Simulation summary

r2SCAN meta-GGA run on BaLa3Ru7IrB8 (space group P-1) finished: average volume per atom = 15.3 Å³ per atom
DFT (PBEsol) run on monoclinic N4ScTi4 (space group C2/m, #12) finished: incompressibility = 226 GPa
DD-RSH-CAM run on Mg2Ti3O8 (space group P63mc) finished: calculated energy band gap = 5.76 eV
r2SCAN meta-GGA run on cubic AsCoFe2 (space group F-43m, #216) finished: ρ_calc = 8.77 g/cm^3, energy above the convex hull of competing phases = 167 meV per atom, cohesive energy of the solid = 4.25 eV/atom, Fermi-level density of states = 0.34 per eV per atom
r2SCAN meta-GGA run on monoclinic Co3NiPd2 (space group Pm, #6) finished: incompressibility = 200 GPa
the study of adsorption in BEEF-vdW (on RPBE's structures) run on rhombohedral Ca2Cu3Rh(10-11) (space group R-3m, #166) finished: Bayesian error estimate σ for the adsorption energy of hydrogen (BEEF-vdW) = 0.06 eV, Bayesian error estimate for the CO adsorption energy (BEEF-vdW) = 0.28 eV, BEEF-vdW ensemble spread of the difference between the H* and CO* binding energies = 0.27 eV
r²SCAN+D4 run on UO2(SeO4) (space group P-1), (100) surface finished: surface energy γ = 0.09 J m⁻²
DFT (PBEsol) run on monoclinic Hf2NbMo2C4H (space group C2/m, #12) finished: ρ_calc = 10.52 g/cm^3, energy above the convex hull of competing phases = 95 meV per atom, Fermi-level density of states = 0.35 per eV per atom
r²SCAN+rVV10 run on tetragonal Al4CsCuGe4S12Zn (space group I-4, #82) finished: incompressibility = 36 GPa
r2SCAN meta-GGA run on Y3Ni2Si3 (space group Cmcm) finished: ΔEf = -0.85 eV/atom
the study of doping limits (r²SCAN, against HSE06's band edges) run on indium vanadate-III finished: n-type Fermi-level limit below EC = 0.11 eV, p-type pinning energy relative to the VBM = 1.45 eV
r²SCAN+rVV10 run on PmCd2F7 (space group P-1) finished: modulus of elasticity in shear = 43 GPa, tensile modulus = 116 GPa
r²SCAN+D4 run on tetragonal AuPO4 (gold(III) phosphate) (space group P4/n, #85) finished: calculated energy band gap = 2.00 eV
r²SCAN+rVV10 run on trigonal CuLiNaRbTe2(10-13) (space group P3m1, #156) (remark: from the mean of two faces 0.3 eV apart; about 1.4 eV less on a face of like energy; a learned potential puts a cut that couldn't be used 0.06 J/m² lower) finished: semi-local DFT electron affinity (EA) = 2.07 eV, VBM depth below vacuum (semi-local functional) = 3.57 eV
HSE06 hybrid DFT run on monoclinic AgAuGaInO4 (space group P2/m, #10) finished: ΔEf = -1.13 eV/atom
r2SCAN meta-GGA run on CdZnSeS (space group Pca21) finished: incompressibility = 63 GPa
r²SCAN+rVV10 run on tetragonal CdGeMgTe4 (space group I-4, #82) finished: incompressibility = 31 GPa
r²SCAN+U+rVV10 run on orthorhombic Cu2O5Si2 (space group I2_12_12_1, #24) finished: net magnetization = 0.00 μB/atom
vdW-DF-cx run on cubic CaNSr (space group F-43m, #216) finished: ρ_calc = 3.11 g/cm^3, energy above the convex hull of competing phases = 34 meV per atom, Fermi-level density of states = 0.13 per eV per atom
HSE06 hybrid DFT run on orthorhombic N3NiTh2 (space group Immm, #71) finished: calculated energy band gap = 0.00 eV
r2SCAN meta-GGA run on monoclinic Cs2Ge4O15Rb2Ta2 (space group C2, #5) finished: modulus of elasticity in shear = 25 GPa, tensile modulus = 64 GPa
r2SCAN meta-GGA run on monoclinic AlFe6Ga2 (space group C2/m, #12) finished: ρ_calc = 7.39 g/cm^3, energy above the convex hull of competing phases = 35 meV per atom, cohesive energy of the solid = 4.26 eV/atom, Fermi-level density of states = 0.32 per eV per atom
a hydrogen-like model (on r²SCAN+rVV10's band mass) run on anti-K2NiF4-type As2Ca4O, selenium substitutional on arsenic (remark: a hydrogen-like estimate) finished: HSE06 depth of the Se donor level below the CBM = 0.01 eV, HSE06 depth of the defect's deepest level from the nearer band edge = 0.01 eV
r²SCAN+rVV10 run on LiSrAs (space group P63/mmc) finished: incompressibility = 44 GPa
HSE06 hybrid DFT run on Rb2SrO2 (space group Pbcn), elements: metals finished: ΔE for the lowest-energy site swap of two unlike atoms = 0.66 eV
r2SCAN meta-GGA run on monoclinic HInSe2 (space group Cc, #9) finished: ρ_calc = 4.51 g/cm^3, energy above the convex hull of competing phases = 22 meV per atom, cohesive energy of the solid = 2.86 eV/atom
r²SCAN+rVV10 run on triclinic LaMo4NO15Pb3 (space group P1, #1) finished: net magnetization = 0.00 μB/atom
r²SCAN+rVV10 run on rhombohedral S3SbTl3 (space group R3m, #160) finished: net magnetization = 0.00 μB/atom
r2SCAN meta-GGA run on Ca2La4CoGe5 (space group P21/m) finished: net magnetization = 0.00 μB/atom
r2SCAN meta-GGA run on orthorhombic AlCoGa2(113) (space group Cmcm, #63) finished: surface energy γ = 1.30 J m⁻²
HSE06 hybrid DFT run on orthorhombic CuHfKTe3 (space group Cmcm, #63) finished: calculated energy band gap = 0.31 eV
r²SCAN+rVV10 run on rhombohedral Si3Te4 (space group R-3m, #166) finished: modulus of elasticity in shear = 20 GPa, tensile modulus = 53 GPa